Calculated properties

DFT-r2SCAN gives ordered MoS1.75Se0.25 [P3m1, no. 156] (remark: doubtful: it includes the strain energy of another functional's geometry) an energy of formation of -0.96 eV per atom.

DFT (LDA) predicts that ilmenite-type ZnGeO3 [R-3] (remark: doubtful: it includes the strain energy of another functional's geometry) has an energy of formation of -1.91 eV per atom.

DFT-PBE predicts that CoCu3 [Cmcm, no. 63] (remark: doubtful: it includes the strain energy of another functional's geometry) has an energy of formation of 0.14 eV per atom.

PW91 predicts that YScInN3 [Imm2, no. 44] (remark: doubtful: it includes the strain energy of another functional's geometry) has an energy of formation of -1.32 eV per atom.

MACE-MPA-0 (machine-learned potential) predicts that Au2Cu2InSn3 [P3m1, no. 156] has an energy of formation of -0.12 eV per atom.

DFT-r2SCAN predicts that zinc-blende NbN [F-43m] has an energy of formation of -0.86 eV per atom. When NbN (phase not stated) is measured, the formation enthalpy is -56.2 kcal/mol (298 K).

DFT (LDA) predicts that W2Si3C5 [P3m1, no. 156] has an energy of formation of 0.20 eV per atom.

DFT-PBE gives BaSnGe2 [Cmcm, no. 63] (remark: doubtful: it includes the strain energy of another functional's geometry) an energy of formation of -0.36 eV per atom.

DFT (LDA) predicts that alpha-NiS [P6_3/mmc, no. 194] has an energy of formation of -0.54 eV per atom. Measurements on it find a formation enthalpy of -92.8 kJ/mol (NiAs type, 298 K).

DFT-r2SCAN gives InGaSb2 [Cm] an energy of formation of -0.22 eV per atom.

vdW-DF-cx gives Al3B3N3Sb2P [P-62m, no. 189] (remark: doubtful: it includes the strain energy of another functional's geometry) an energy of formation of -0.02 eV per atom.

DFT (LDA) predicts that chalcopyrite AgInSe2 [I-42d, no. 122] has an energy of formation of -0.36 eV per atom. Measurements on it find a formation enthalpy of -241.8 kJ/mol.

MS2 gives chalcopyrite LiGaTe2 (remark: doubtful: it includes the strain energy of another functional's geometry) an energy of formation of -0.65 eV per atom.

DFT-r2SCAN gives MoRuNi [C2/m] an energy of formation of 0.11 eV per atom.

SCAN gives ordered Cs0.5K0.5Ba2AsBr2 [Imm2, no. 44] (remark: doubtful: it includes the strain energy of another functional's geometry) an energy of formation of -1.85 eV per atom.

DFT (LDA) gives Co2GeSi [P21] an energy of formation of -0.50 eV per atom.

PET-MAD-S 1.6 (machine-learned potential) predicts that SnSiGe [Cm, no. 8] has an energy of formation of 0.08 eV per atom.

DFT-r2SCAN gives CdSiBi2 [I-42d, no. 122] an energy of formation of 0.20 eV per atom.

PET-OMAD-S (machine-learned potential) gives InGaSe2 [I4/mcm] an energy of formation of -0.47 eV per atom.

DFT-PBE predicts that ordered SnSe1.25S0.75 [Cm, no. 8] (remark: doubtful: it includes the strain energy of another functional's geometry) has an energy of formation of -0.34 eV per atom.

rev-vdW-DF2 gives CdSnI4 [C2/m, no. 12] an energy of formation of -0.84 eV per atom.

DFT-r2SCAN predicts that Cd8Zn4SeS7Te4 [P1, no. 1] has an energy of formation of -0.72 eV per atom.

PBE+SOC predicts that InGa5P3Sb2As [Pm, no. 6] (remark: doubtful: it includes the strain energy of another functional's geometry) has an energy of formation of -0.24 eV per atom.

DFT-PBEsol gives ordered Ta0.25Nb0.75P [Cm, no. 8] an energy of formation of -1.08 eV per atom.

DFT-PBEsol gives Hf2Si [I4/mcm, no. 140] (remark: doubtful: it includes the strain energy of another functional's geometry) an energy of formation of -0.79 eV per atom. Experimentally, it has a formation enthalpy of -190 kJ/mol (298 K).

MACE-MPA-0 (machine-learned potential) gives ordered NiGe0.5Si0.5 [Pmm2, no. 25] an energy of formation of -0.30 eV per atom.

SevenNet-l3i5 (machine-learned potential) predicts that MoReS4 [Pmma, no. 51] (remark: doubtful: it includes the strain energy of another functional's geometry) has an energy of formation of -0.61 eV per atom.

PET-OMat-S (machine-learned potential) gives Mn2Fe3Co3 [R-3m, no. 166] an energy of formation of 0.02 eV per atom.

DFT (LDA) predicts that corundum-type Ti2O3 [R-3c] (remark: doubtful: it includes the strain energy of another functional's geometry) has an energy of formation of -3.34 eV per atom. In experiments on it, the formation enthalpy is -1521 kJ/mol (trigonal, 298 K).

SevenNet-l3i5 (machine-learned potential) gives Eu2Cl3F [Pn-3m, no. 224] an energy of formation of -2.67 eV per atom.

DFT-PBE predicts that Ge3Si7 [Imm2] has an energy of formation of 0.02 eV per atom.

DFT-PBE predicts that InBNP [P3m1, no. 156] has an energy of formation of -0.11 eV per atom.